First-principles data

HfNbCN (11-20) (P-6m2, no. 187), d_slab = 7.4 Å
functional: DFT (PBEsol)
average nearest-neighbor distance: 2.092 Å
film thickness t from the outermost nuclear positions: 5.764 Å
shortest nearest-neighbor distance: 2.061 Å

ordered HgS0.5Se0.5 (11-20) (P3m1, no. 156), d_slab = 6.4 Å
functional: DFT (PBEsol)
average nearest-neighbor distance: 2.518 Å
film thickness t from the outermost nuclear positions: 4.659 Å
shortest nearest-neighbor distance: 2.448 Å

ordered Hf0.5Zr0.5S2 (C2/m, no. 12), two-dimensional structure, 2 layers thick
functional: PBE+D3(BJ)
average nearest-neighbor distance: 2.544 Å
vertical distance between the top and bottom atoms: 8.695 Å
avg. interlayer spacing: 5.766 Å

Ta5NbC3N3 (010) (Amm2, no. 38), d_slab = 9.1 Å
functional: DFT (r2SCAN)
average nearest-neighbor distance: 2.052 Å
film thickness t from the outermost nuclear positions: 8.084 Å
shortest nearest-neighbor distance: 1.951 Å

CuZnSe2 (11-20) (R3m, no. 160), d_slab = 5.8 Å
functional: DFT (PBEsol)
average nearest-neighbor distance: 2.340 Å
film thickness t from the outermost nuclear positions: 4.401 Å
shortest nearest-neighbor distance: 2.303 Å

NiAs, (10-10)-oriented film, ca. 9 Å thick, outermost arsenic exchanged for antimony
functional: DFT (PBEsol)
average nearest-neighbor distance: 2.378 Å
vertical distance between the top and bottom atoms: 8.580 Å
separation between a replacement atom and the closest atom in the rest of the thin film: 2.554 Å

Mo2Cr (110) (I4/mmm, no. 139), d_slab = 10.9 Å
functional: DFT (PBE)
remark: doubtful
average nearest-neighbor distance: 2.547 Å
film thickness t from the outermost nuclear positions: 8.583 Å
shortest nearest-neighbor distance: 2.464 Å

δ-WN (P-6m2), (11-20) surface, 10.0 Å film
functional: DFT (r2SCAN)
average nearest-neighbor distance: 2.148 Å
film thickness t from the outermost nuclear positions: 8.441 Å
shortest nearest-neighbor distance: 2.100 Å

C49 TiSi2 (001), d_slab = 7.1 Å
functional: DFT (PBEsol)
average nearest-neighbor distance: 2.452 Å
film thickness t from the outermost nuclear positions: 5.529 Å
shortest nearest-neighbor distance: 2.368 Å

AuIn, (110)-oriented film, ca. 8 Å thick, outermost gold exchanged for copper
functional: DFT (PBEsol)
average nearest-neighbor distance: 2.825 Å
vertical distance between the top and bottom atoms: 5.167 Å
separation between a replacement atom and the closest atom in the rest of the thin film: 2.728 Å

RuVO4 (100) (Cmmm, no. 65), d_slab = 9.8 Å
functional: DFT (PBEsol)
average nearest-neighbor distance: 1.878 Å
film thickness t from the outermost nuclear positions: 8.924 Å
shortest nearest-neighbor distance: 1.773 Å

Ag, (0001)-oriented film, ca. 7 Å thick, outermost silver exchanged for cobalt
functional: DFT (PBE)
average nearest-neighbor distance: 2.721 Å
vertical distance between the top and bottom atoms: 4.261 Å
separation between a replacement atom and the closest atom in the rest of the thin film: 2.721 Å

Cr2O2BrCl, two-dimensional structure
functional: DFT (PBEsol)
average nearest-neighbor distance: 2.102 Å
vertical distance between the top and bottom atoms: 5.373 Å
lattice parameter a: 4.994 Å
b: 4.994 Å
mean separation ⟨d⟩ between bromine and its 2 closest neighbors: 2.452 Å
mean separation ⟨d⟩ between chlorine and its 2 closest neighbors: 2.304 Å

ordered In0.5Al0.5N (100) (Pna21, no. 33), d_slab = 8.6 Å
functional: DFT (PBEsol)
average nearest-neighbor distance: 1.894 Å
film thickness t from the outermost nuclear positions: 6.823 Å
shortest nearest-neighbor distance: 1.766 Å

HfZrSe3Te (Pm), sheet, 3 layers
functional: PBE+D3(BJ)
average nearest-neighbor distance: 2.702 Å
vertical distance between the top and bottom atoms: 16.02 Å
avg. interlayer spacing: 6.281 Å

MoRuN2 (11-20) (P63/mmc, no. 194), d_slab = 4.3 Å
functional: DFT (PBE)
average nearest-neighbor distance: 2.035 Å
film thickness t from the outermost nuclear positions: 2.766 Å
shortest nearest-neighbor distance: 2.018 Å

Fe4Ni (010) (Fmmm, no. 69), d_slab = 4.0 Å
functional: DFT (PBE)
average nearest-neighbor distance: 2.413 Å
film thickness t from the outermost nuclear positions: 1.956 Å
shortest nearest-neighbor distance: 2.357 Å

IrNiSi2 (010) (Pmc21, no. 26), d_slab = 17.9 Å
functional: DFT (PBE)
average nearest-neighbor distance: 2.333 Å
film thickness t from the outermost nuclear positions: 16.74 Å
shortest nearest-neighbor distance: 2.310 Å

Co2Ni3 (Immm), (001) surface, 6.1 Å film
functional: DFT (PBEsol)
average nearest-neighbor distance: 2.354 Å
film thickness t from the outermost nuclear positions: 4.688 Å
shortest nearest-neighbor distance: 2.344 Å

rutile IrO2 (001), d_slab = 6.4 Å
functional: DFT (PBE)
average nearest-neighbor distance: 1.915 Å
film thickness t from the outermost nuclear positions: 4.834 Å
shortest nearest-neighbor distance: 1.891 Å

TiNbGe4 (110) (F222, no. 22), d_slab = 4.4 Å
functional: DFT (PBE)
average nearest-neighbor distance: 2.551 Å
film thickness t from the outermost nuclear positions: 3.901 Å
shortest nearest-neighbor distance: 2.537 Å

Fe2AsCl (P4mm), sheet, 3 layers
functional: PBE+D3(BJ)
average nearest-neighbor distance: 2.432 Å
vertical distance between the top and bottom atoms: 15.47 Å
avg. interlayer spacing: 6.003 Å

Fe3Co2Ni (110) (P4/mmm, no. 123), d_slab = 8.0 Å
functional: DFT (PBEsol)
average nearest-neighbor distance: 2.382 Å
film thickness t from the outermost nuclear positions: 6.270 Å
shortest nearest-neighbor distance: 2.340 Å

Co2Cu (110) (I4/mmm, no. 139), d_slab = 7.2 Å
functional: DFT (PBE)
average nearest-neighbor distance: 2.410 Å
film thickness t from the outermost nuclear positions: 5.423 Å
shortest nearest-neighbor distance: 2.348 Å

HfTa2C3 (010) (Immm, no. 71), d_slab = 9.0 Å
functional: DFT (PBEsol)
average nearest-neighbor distance: 2.160 Å
film thickness t from the outermost nuclear positions: 6.798 Å
shortest nearest-neighbor distance: 2.057 Å

cubic GeTe (100) (Fm-3m, no. 225), d_slab = 6.0 Å
functional: DFT (PBEsol)
remark: doubtful: the cells may differ in a second way, such as a distortion that only some of them made, so their differences needn't come from the stated change
average nearest-neighbor distance: 2.703 Å
film thickness t from the outermost nuclear positions: 3.063 Å
shortest nearest-neighbor distance: 2.703 Å

B6C3SeS2, two-dimensional structure
functional: DFT (PBEsol)
average nearest-neighbor distance: 1.711 Å
vertical distance between the top and bottom atoms: 2.869 Å
lattice parameter a: 4.979 Å
mean separation ⟨d⟩ between selenium and its 3 closest neighbors: 2.032 Å
mean separation ⟨d⟩ between sulfur and its 3 closest neighbors: 1.867 Å

Sr2Ca2Bi2O (100) (Imm2, no. 44), d_slab = 4.8 Å
functional: DFT (PBEsol)
average nearest-neighbor distance: 2.675 Å
film thickness t from the outermost nuclear positions: 4.363 Å
shortest nearest-neighbor distance: 2.193 Å

CdO (F-43m), (110) surface, 7.2 Å film
functional: DFT (PBEsol)
average nearest-neighbor distance: 2.118 Å
film thickness t from the outermost nuclear positions: 5.428 Å

1T-HfSe2 (P-3m1), sheet, 3 layers
functional: PBE+D3(BJ)
average nearest-neighbor distance: 2.672 Å
vertical distance between the top and bottom atoms: 15.35 Å
avg. interlayer spacing: 6.090 Å

GaAl2P2As (010) (Imm2, no. 44), d_slab = 5.9 Å
functional: DFT (PBE)
average nearest-neighbor distance: 2.380 Å
film thickness t from the outermost nuclear positions: 4.350 Å
shortest nearest-neighbor distance: 2.346 Å

ScTaO4 (010) (P-1, no. 2), d_slab = 10.2 Å
functional: DFT (r2SCAN)
average nearest-neighbor distance: 1.966 Å
film thickness t from the outermost nuclear positions: 9.197 Å
shortest nearest-neighbor distance: 1.894 Å